| Crystal | Symmetry | Method | Remark | Theoretical electronic band gap [eV] |
|---|---|---|---|---|
| AgPb11Sn4Te16 | #1 | HSEsol | - | 0.00 |
| Ho2V2O7 | Fd-3m | HSE06 | 4f levels left out | 2.04 |